At the r2SCAN meta-GGA level, a (110)-oriented tetragonal intermetallic ZrTa2Fe3 surface (#123) (slab thickness = 8.6 Å) shows a surface energy of 2.38 J/m².
At the MEAM (force field) level, a (100)-oriented orthorhombic intermetallic Cr5Co surface (#65) (slab thickness = 7.9 Å) shows a surface energy of 1.91 J/m².
According to GGA-PBEsol, the (10-10) surface of PtAu (P63/mmc) (7.3 Å film) has a surface energy of 1.31 J/m².
At the r2SCAN meta-GGA level, a (010)-oriented monoclinic intermetallic TiCoNi4Al4 surface (#8) (slab thickness = 6.1 Å) shows a surface energy of 1.88 J/m².
At the MEAM (force field) level, a (11-20)-oriented rhombohedral intermetallic MnFe2Ni surface (#166) (slab thickness = 7.3 Å) shows a surface energy of 2.01 J/m².
At the SevenNet-0 (machine-learned potential) level, the (100) facet of orthorhombic Zr3TaN2 (zirconium tantalum nitride) (#63) (slab thickness = 11.4 Å) shows a surface energy of 1.72 J/m².
At the HISS level, a (110)-oriented tetragonal intermetallic FeCoNi3 surface (#107) (slab thickness = 3.5 Å) (remark: doubtful: it includes the strain energy of another functional's geometry) shows a surface energy of 1.22 J/m².
According to SevenNet-0 (machine-learned potential), the (11-20) facet of rhombohedral PdGaO2 (palladium gallium oxide) (#166) (slab thickness = 8.8 Å) has a surface energy of 0.80 J/m².
According to EAM (force field), a (11-20)-oriented rhombohedral intermetallic Ag4Al3 surface (#160) (slab thickness = 4.4 Å) has a surface energy of 1.15 J/m².
At the GGA-PBEsol level, a (100)-oriented monoclinic intermetallic Ag2Zn3Ga2 surface (#12) (slab thickness = 17.3 Å) shows a surface energy of 1.01 J/m².
According to HISS, the (010) surface of RbCdGeAs2 (P-1) (15.6 Å film) (remark: doubtful: it includes the strain energy of another functional's geometry) has a surface energy of 0.27 J/m².
According to rMS-RPBEl, a (100)-oriented tetragonal intermetallic MgTiIrPt surface (#119) (slab thickness = 6.2 Å) (remark: doubtful: it includes the strain energy of another functional's geometry) has a surface energy of 2.03 J/m².
At the r2SCAN meta-GGA level, the (11-20) facet of trigonal Ti3TaIn2C2 (titanium tantalum indium carbide) (#156) (slab thickness = 7.8 Å) shows a surface energy of 2.38 J/m².
At the HSE06 hybrid DFT level, the (10-10) surface of CaBi (P63/mmc) (16.8 Å film) (remark: doubtful: it includes the strain energy of another functional's geometry) shows a surface energy of 0.47 J/m².
As measured, CeO2 (Fm-3m) has a mean surface energy of 1.16 J/m² (surface enthalpy, anhydrous surface, averaged over facets, calorimetry on nanoparticles). At the HSE06 hybrid DFT level, a (111)-oriented fluorite CeO2 surface (slab thickness = 9.3 Å) shows a surface energy of 0.79 J/m².
According to r²SCAN+SOC, the (001) facet of orthorhombic ZrGe3 (zirconium germanide) (#63) (slab thickness = 9.6 Å) (remark: doubtful: it includes the strain energy of another functional's geometry) has a surface energy of 1.06 J/m².